{"compound": "amorphous TiO₂ with 4.1 OH/nm²", "system": "reaction O-H* + Ru(dmbd)(CO)3 → O-Ru(CO)3(dmbd·H)* (Ru(dmbd)(CO)3 = tricarbonyl(2,3-dimethylbutadiene)ruthenium), 1.46 nm² cell", "method": "r²SCAN+rVV10", "remark": "one patch of a glass that a learned potential made", "length of the new H-C bond in the product [Å]": 1.08, "length of the new Ru-O bond in the product [Å]": 2.25}